gaseous YMeCl2⁻, doublet, anion of: dichloro(methyl)yttrium by ωB97X-D3(BJ) => zero point energy (ZPE) 0.945 eV, lowest harmonic vibrational frequency 33 cm^-1, maximum harmonic vibrational wavenumber 3068 cm^-1